{"compound": "Ti2MoZn", "space_group": "P4/mmm", "method": "DFT (r2SCAN)", "bare plasma frequency ωpl [eV]": 4.52, "Fermi velocity vF (rms) [×10⁵ m/s]": 3.55, "product of electrical resistivity ρ and carrier mean free path λ [×10⁻¹⁶ Ω m²]": 9.12, "ωp,min [eV]": 3.96, "maximum plasma frequency [eV]": 5.46, "product of resistivity and electron mean free path along the most favourable axis [×10⁻¹⁶ Ω m²]": 6.31}
{"compound": "α-Al2BaGe2", "method": "DFT (r2SCAN)", "bare plasma frequency ωpl [eV]": 0.75, "Fermi velocity vF (rms) [×10⁵ m/s]": 3.15, "product of electrical resistivity ρ and carrier mean free path λ [×10⁻¹⁶ Ω m²]": 291, "ωp,min [eV]": 0.43, "maximum plasma frequency [eV]": 1.03, "product of resistivity and electron mean free path along the most favourable axis [×10⁻¹⁶ Ω m²]": 169}